Simulation summary

Task: estimate the r2SCAN+SOC result for KICl2 in P21/c.
Answer: valence spin splitting 0.00 meV, valence spin splitting coefficient α 0.00 eV Å, conduction spin splitting 0.00 meV and conduction spin splitting coefficient α 0.00 eV Å

Task: estimate the r2SCAN+SOC result for Ba4SnP4 in P42/nmc.
Answer: valence spin splitting 0.00 meV, valence spin splitting coefficient α 0.00 eV Å, conduction spin splitting 0.00 meV and conduction spin splitting coefficient α 0.00 eV Å

Task: estimate the r2SCAN+SOC result for TlHCl2 in I4/mcm.
Answer: valence spin splitting 0.00 meV, valence spin splitting coefficient α 0.00 eV Å, conduction spin splitting 0.00 meV and conduction spin splitting coefficient α 0.00 eV Å

Task: estimate the r2SCAN+SOC result for KAgF4 in I4/mcm.
Answer: valence spin splitting 0.00 meV, valence spin splitting coefficient α 0.00 eV Å, conduction spin splitting 0.00 meV and conduction spin splitting coefficient α 0.00 eV Å

Q: What does r2SCAN+SOC give for Rb3Pb2I2Br5 in I4/mmm?
A: The valence spin splitting is 0.00 meV, the valence spin splitting coefficient α is 0.00 eV Å, the conduction spin splitting is 0.00 meV and the conduction spin splitting coefficient α is 0.00 eV Å.

Task: estimate the r2SCAN+SOC result for Rb2Ag2ZrSe2S2 in C2.
Answer: valence spin splitting 19 meV and conduction spin splitting 0.00 meV

Task: estimate the r2SCAN+SOC result for PdSiS in Pca21.
Answer: valence spin splitting 5 meV and conduction spin splitting 26 meV

Task: estimate the r2SCAN+SOC result for Mg2Sn3O8 in P63mc.
Answer: valence spin splitting 0.00 meV and conduction spin splitting 0.00 meV

Task: estimate the r2SCAN+SOC result for Ba3GaS4Cl in Pnma.
Answer: valence spin splitting 0.00 meV, valence spin splitting coefficient α 0.00 eV Å, conduction spin splitting 0.00 meV and conduction spin splitting coefficient α 0.00 eV Å

Q: What does r2SCAN+SOC give for Na3AcSb2Se6 in C2/m?
A: The valence spin splitting is 0.00 meV, the valence spin splitting coefficient α is 0.00 eV Å, the conduction spin splitting is 0.00 meV and the conduction spin splitting coefficient α is 0.00 eV Å.

Task: estimate the r2SCAN+SOC result for KLiZrS3 in P21/m.
Answer: valence spin splitting 0.00 meV, valence spin splitting coefficient α 0.00 eV Å, conduction spin splitting 0.00 meV and conduction spin splitting coefficient α 0.00 eV Å

Q: What does r2SCAN+SOC give for K3AsSe3 in P213?
A: The valence spin splitting is 30 meV and the conduction spin splitting is 13 meV.

Q: What does r2SCAN+SOC give for Ba3Al2Bi4 in C2/c?
A: The valence spin splitting is 0.00 meV, the valence spin splitting coefficient α is 0.00 eV Å, the conduction spin splitting is 0.00 meV and the conduction spin splitting coefficient α is 0.00 eV Å.

Q: What does r2SCAN+SOC give for Tl6TeO6 in R-3?
A: The valence spin splitting is 0.00 meV, the valence spin splitting coefficient α is 0.00 eV Å, the conduction spin splitting is 0.00 meV and the conduction spin splitting coefficient α is 0.00 eV Å.

Q: What does r2SCAN+SOC give for RbYF4 in Cmcm?
A: The valence spin splitting is 0.00 meV, the valence spin splitting coefficient α is 0.00 eV Å, the conduction spin splitting is 0.00 meV and the conduction spin splitting coefficient α is 0.00 eV Å.

Task: estimate the r2SCAN+SOC result for C4H2Cl2N2 in P21/c.
Answer: valence spin splitting 0.00 meV, valence spin splitting coefficient α 0.00 eV Å, conduction spin splitting 0.00 meV and conduction spin splitting coefficient α 0.00 eV Å

Q: What does r2SCAN+SOC give for In2GeI8 in C2/m?
A: The valence spin splitting is 0.00 meV, the valence spin splitting coefficient α is 0.00 eV Å, the conduction spin splitting is 0.00 meV and the conduction spin splitting coefficient α is 0.00 eV Å.

Q: What does r2SCAN+SOC give for RbPt2S3 in P-3m1?
A: The valence spin splitting is 0.00 meV, the valence spin splitting coefficient α is 0.00 eV Å, the conduction spin splitting is 0.00 meV and the conduction spin splitting coefficient α is 0.00 eV Å.

Q: What does r2SCAN+SOC give for C9H11NO3S in P21/m?
A: The valence spin splitting is 0.00 meV, the valence spin splitting coefficient α is 0.00 eV Å, the conduction spin splitting is 0.00 meV and the conduction spin splitting coefficient α is 0.00 eV Å.

Task: estimate the r2SCAN+SOC result for K3Rh2IrSe6 in C2/m.
Answer: valence spin splitting 0.00 meV, valence spin splitting coefficient α 0.00 eV Å, conduction spin splitting 0.00 meV and conduction spin splitting coefficient α 0.00 eV Å

Task: estimate the r2SCAN+SOC result for CsAlP2TeS6 in C2.
Answer: valence spin splitting 89 meV, valence spin splitting coefficient α 0.35 eV Å and conduction spin splitting 18 meV

Q: What does r2SCAN+SOC give for LaGaZrO5 in C2/c?
A: The valence spin splitting is 0.00 meV, the valence spin splitting coefficient α is 0.00 eV Å, the conduction spin splitting is 0.00 meV and the conduction spin splitting coefficient α is 0.00 eV Å.

Task: estimate the r2SCAN+SOC result for PbZrCl6 in C2/m.
Answer: valence spin splitting 0.00 meV, valence spin splitting coefficient α 0.00 eV Å, conduction spin splitting 0.00 meV and conduction spin splitting coefficient α 0.00 eV Å

Task: estimate the r2SCAN+SOC result for CaPbAc2O6 in P21/c.
Answer: valence spin splitting 0.00 meV, valence spin splitting coefficient α 0.00 eV Å, conduction spin splitting 0.00 meV and conduction spin splitting coefficient α 0.00 eV Å

Task: estimate the r2SCAN+SOC result for BaCr2AsO10 in P-1.
Answer: valence spin splitting 0.00 meV, valence spin splitting coefficient α 0.00 eV Å, conduction spin splitting 0.00 meV and conduction spin splitting coefficient α 0.00 eV Å

Task: estimate the r2SCAN+SOC result for Li3BrCl2 in Fdd2.
Answer: valence spin splitting 0.00 meV and conduction spin splitting 0.00 meV

Q: What does r2SCAN+SOC give for SrC2O4·H2O in P-1?
A: The valence spin splitting is 0.00 meV, the valence spin splitting coefficient α is 0.00 eV Å, the conduction spin splitting is 0.00 meV and the conduction spin splitting coefficient α is 0.00 eV Å.

Q: What does r2SCAN+SOC give for ZrS2IBr in P-1?
A: The valence spin splitting is 0.00 meV, the valence spin splitting coefficient α is 0.00 eV Å, the conduction spin splitting is 0.00 meV and the conduction spin splitting coefficient α is 0.00 eV Å.

Task: estimate the r2SCAN+SOC result for YBr4 in C2/m.
Answer: valence spin splitting 0.00 meV, valence spin splitting coefficient α 0.00 eV Å, conduction spin splitting 0.00 meV and conduction spin splitting coefficient α 0.00 eV Å

Q: What does r2SCAN+SOC give for Cs2SnIBr3 in I4mm?
A: The valence spin splitting is 0.00 meV, the valence spin splitting coefficient α is 0.09 eV Å and the conduction spin splitting is 0.00 meV.

Q: What does r2SCAN+SOC give for Rb2Mo3O10 in C2/c?
A: The valence spin splitting is 0.00 meV, the valence spin splitting coefficient α is 0.00 eV Å, the conduction spin splitting is 0.00 meV and the conduction spin splitting coefficient α is 0.00 eV Å.

Task: estimate the r2SCAN+SOC result for Ba2ZnZrTe5 in Cmc21.
Answer: valence spin splitting 0.00 meV, valence spin splitting coefficient α 0.21 eV Å, conduction spin splitting 0.00 meV and conduction spin splitting coefficient α 0.20 eV Å